Calculations on Rb2BaMgSb2 (P-4m2) with r2SCAN meta-GGA yield a lowest optical phonon frequency at Γ (imaginary shown as negative) of 30.44 cm-1. With DFT (PBEsol), we obtain for AlInO2 (I4mm) a lowest optical phonon frequency at Γ (imaginary shown as negative) of 198.7 cm-1, a one-third of the trace of the high-frequency dielectric tensor of 4.879, a static refractive index n(0) averaged over directions of 2.209 and a refractive index difference n_e − n_o of 0.177.